amorphous InGaZnO4 (cooled at 270 K/ps), In atom (bonded to 5 O; 3.45 Å from the defect) at interstitial H (charge +1; as a hydroxyl; nearest metals Ga at 2.3 Å, Ga at 2.5 Å, In at 3.2 Å, Ga at 3.4 Å and In at 3.5 Å)
functional: LAK on r²SCAN geometries
remark: such values missed their lab check, which had only other elements; a learned potential made the glass; includes a lasting rearrangement of the glass
quadrupole coupling C_Q of ¹¹⁵In: 72 MHz